Compound  Symmetry  System  Theory  Remark  Result
Ni(iPr-dad) adsorbed on Al-terminated NiAl(100)  -  iPr-dad: 1,4-diisopropyl-1,4-diazabutadiene  rev-vdW-DF2  -  minimum adsorbate–surface Ni–Al distance 2.32 Å; minimum Ni(ads)-Ni(surf) bond distance 2.76 Å; minimum adsorbate–surface N–Al distance 1.95 Å; minimum adsorbate–surface C–Al distance 2.23 Å; longest C-C bond length in the adsorbate 1.53 Å; maximum C–N bond distance in the adsorbate 1.50 Å
HfSiO4 (hafnium silicate)  I4_1/amd  B_{Si}-H_{i}, charge -1, spin 1/2, about C1 symmetry, nucleus: O with 1 Si at 1.65 Å and 2 Hf at 2.08 to 2.26 Å, 2.81 Å from the atom with the most spin  r2SCAN on HSE06 geometries  this charge is never the stable one  eQV_zz/h at the ¹⁷O nucleus 2.78 MHz; integrated spin magnetization in the atom's Voronoi volume 0.052 electrons
Si2CN4  Aea2  W on Si's site  r2SCAN with HSE06 band edges  spin-orbit coupling matters here, and is left out; less sure for a partly filled d or f shell; a charge may not be stable; an unsure finite-size correction; the carriers may be the host's own; the host's gap may be too narrow  ε(2-/3-) − Ev 5.50 eV; Ec − ε(2-/3-) 0.27 eV; ε(3-/4-) − Ev 5.72 eV; Ec − ε(3-/4-) 0.05 eV
Ru(0001), with a quarter layer of O in hcp hollows (2×2)  -  surface Ru atom (bonded to 9 Ru, and to Ru of the adsorbate; 1.2 Å below the adsorbate-free surface's top heavy atom) beside reacted (benzene)(1,3-cyclohexadiene)ruthenium (split into C6H8Ru (on O and Ru) and C6H6 (with no bond to the surface)), coverage 0.99 per nm²  r2SCAN ΔSCF on r2SCAN+rVV10 geometries  its lab check passed, but had no case like this; other products may be lower  Ru 3d5/2 core-level binding energy (CLBE, Fermi-level reference, aligned to one measured peak) 279.69 eV; EB(Ru 3d5/2) − EB(substrate Ru 3d5/2) -0.30 eV; Ru 3d5/2 CLS in the initial-state approximation, relative to the substrate peak -0.23 eV; ΔBE_final(Ru 3d5/2) vs. substrate peak -0.07 eV
bare TiC(100)  -  ordered monolayer of the phosphonic acid C6H7O3P (R-PO(OH)2 → RPO3H* + ½ H2, R = phenyl), 3.06 molecules per nm², 2 per cell  r2SCAN+rVV10 on rev-vdW-DF2 geometries  not checked against measurements  reaction energy per molecule relative to the uncoated surface and gas-phase molecules (negative = favorable) -2.14 eV; WF of the uncoated surface 4.55 eV
beta-silicon nitride  P6_3/m  Cd_{Si}, charge -1, spin 1/2, about Cs symmetry, nucleus: Si with 4 N at 1.64 to 1.77 Å, 3.61 Å from the atom with the most spin, mean of 2 alike  HSE06  the isotropic part lacks core polarization  A_iso(²⁹Si) 3.21 MHz; silicon-29 dipolar hyperfine coupling constant (A∥ − A_iso)/2 -0.34 MHz
Cl-exchanged α-quartz SiO2(0001) (9.7 geminal silanols per nm², 9.7 OH→Cl exchanges per nm²)  -  one impact of a neutral 25 eV Ar atom, incident along the normal, aimed at a point 0.1 Å from the highest Si atom, on a line that passes 1.31 Å from Cl 1.5 Å above the top and 0.10 Å from Si at the top, slab at 0 K, depths below the host's highest atom, negative above it  r2SCAN molecular dynamics  one trajectory, not a mean  shortest projectile–atom distance in the 1.2 fs snapshot 3.66 Å; shortest projectile–atom distance in the 7.1 fs snapshot 3.06 Å; shortest projectile–atom distance in the 13 fs snapshot 2.50 Å; shortest projectile–atom distance in the 19 fs snapshot 2.05 Å; shortest projectile–atom distance in the 24.1 fs snapshot 1.90 Å; shortest projectile–atom distance in the 26.9 fs snapshot 1.96 Å
third transition state in the aqueous cleavage of the Ge-N bond of GeF3-NHGe(OH)3 (a cluster model of the oxidised surface of a nitride of Ge) by F⁻  -  3 further explicit waters, etchant at 1 mol/L, associative path; at this point: 3 H transfers  ωB97M-V/SMD//B3LYP-D4  -  Wiberg bond index (WBI) for the Ge-N bond to the departing group 0.61; IAO charge on the central Ge atom 1.78 e; net atomic charge of the leaving N from IAO population analysis -1.05 e